BaCaMg (I4mm), +2% biaxial strain in the (110) plane, other dimensions held | DFT (PBEsol) | lowest optical-branch frequency at the BZ center (negative for an imaginary mode) 84.51 cm⁻¹
NiS (R-3m) | rVV10 | lowest optical-branch frequency at the BZ center (negative for an imaginary mode) 136.8 cm⁻¹
Y₂PtCuAl₄ (No. 38) | PET-MAD-S 1.6 (machine-learned potential) | lowest optical-branch frequency at the BZ center (negative for an imaginary mode) 99.08 cm⁻¹
3R-silver indium oxide, uniaxial strain ∥ [112̄0]: -3% | WC | lowest optical-branch frequency at the BZ center (negative for an imaginary mode) 71.05 cm⁻¹
NbSnS₂Se₂ (No. 164) | r²SCAN+D3(BJ) | lowest optical-branch frequency at the BZ center (negative for an imaginary mode) 28.98 cm⁻¹
ordered Mg₀.₄Cd₀.₄Zn₀.₂S (No. 44) | DFT (PBEsol) | lowest optical-branch frequency at the BZ center (negative for an imaginary mode) 42.94 cm⁻¹ | direction-averaged optical dielectric constant 5.277 | average lattice thermal conductivity at 300 K 8.420 W/(m K) | Tr(κ_L)/3 at 300 K with zero isotopic mass variance 8.655 W/(m K) | n_∞ (orientational average) 2.297
ScZrTi2P2 (I4mm) | PET-OMat-S (machine-learned potential) | lowest optical-branch frequency at the BZ center (negative for an imaginary mode) 161.7 cm⁻¹
MgZr₃As (No. 221) | r2SCAN meta-GGA | lowest optical-branch frequency at the BZ center (negative for an imaginary mode) -68.46 cm⁻¹
NbMoSSe₃ (No. 156) | HSE06+D3(BJ) | lowest optical-branch frequency at the BZ center (negative for an imaginary mode) 32.82 cm⁻¹
Ga4Sb3P (P-43m), -1.5% uniaxial strain along [111] | CHGNet 0.3.0 (machine-learned potential) | lowest optical-branch frequency at the BZ center (negative for an imaginary mode) 49.69 cm⁻¹
Co₇Cu (No. 225) | DFT (PBEsol) | lowest optical-branch frequency at the BZ center (negative for an imaginary mode) 122.1 cm⁻¹
ordered SnCdS₀.₅Se₁.₅ (No. 160), cell parameters taken from Sn₂Ge₂SSe₃ | DFT (PBEsol) (remark: doubtful: it relaxed to a cell whose proportions differ from the given one's by over 8%) | lowest optical-branch frequency at the BZ center (negative for an imaginary mode) 49.17 cm⁻¹